Simulation summary

When Li2ZnFe2(AsO3)2(OH)2 (C2/m, #12) is calculated with r2SCAN+U, the maximum local magnetic moment is 3.40 Bohr magnetons, the spontaneous magnetization is 0.00 T and the min(E_non-FM) − EFM is -10.6 meV per magnetic atom.
When Cs2MnSe2 (Ibam, #72) is calculated with r2SCAN+rVV10, the maximum local magnetic moment is 4.21 Bohr magnetons, the spontaneous magnetization is 0.00 T and the min(E_non-FM) − EFM is -126 meV per magnetic atom.
We ran r²SCAN on Zr2Co2In (P4/mbm, #127) and found that its maximum local magnetic moment is 1.40 Bohr magnetons, its spontaneous magnetization is 0.00 T, its spin polarization ratio at the Fermi energy (absolute value) is 0.00 % and its min(E_non-FM) − EFM is -32 meV per magnetic atom.
We ran r2SCAN+U on Ni5MnO6 (C2/m, #12) (remark: the magnetic order is undecided) and found that its maximum local magnetic moment is 4.18 Bohr magnetons, its spontaneous magnetization is 0.00 T and its min(E_non-FM) − EFM is -97 meV per magnetic atom.
When TlOsO4 (I4_1/a, #88) is calculated with r²SCAN, the maximum local magnetic moment is 0.29 Bohr magnetons, the spontaneous magnetization is 0.00 T, the spin polarization ratio at the Fermi energy (absolute value) is 0.00 % and the min(E_non-FM) − EFM is -10.6 meV per magnetic atom.
When La8Ti7WMoSb7O48 (P312, #149) is calculated with r²SCAN (remark: the magnetic order is undecided), the maximum local magnetic moment is 1.50 Bohr magnetons, the spontaneous magnetization is 0.04 T and the min(E_non-FM) − EFM is 0.0 meV per magnetic atom.
We ran r²SCAN on TlRu2O6 (Fd-3m, #227) and found that its maximum local magnetic moment is 0.93 Bohr magnetons, its spontaneous magnetization is 0.00 T, its spin polarization ratio at the Fermi energy (absolute value) is 0.00 % and its min(E_non-FM) − EFM is -64 meV per magnetic atom.
We ran r²SCAN on V3Ru2Au2 (I4/mmm, #139) and found that its maximum local magnetic moment is 1.33 Bohr magnetons, its spontaneous magnetization is 0.00 T and its spin polarization ratio at the Fermi energy (absolute value) is 0.00 %.